crystal & symmetry & functional & remark & result \\
\hline
Nb$_{3}$P & No. 121 & DFT-PBEsol & - & cell volume per atom 16.1 Å3/atom \\
S$_{7}$SeTa$_{3}$W & No. 156 & DFT-r2SCAN & doubtful & electronic DOS in a window of about ±0.4 eV centered on the Fermi energy 0.457 states/eV per atom \\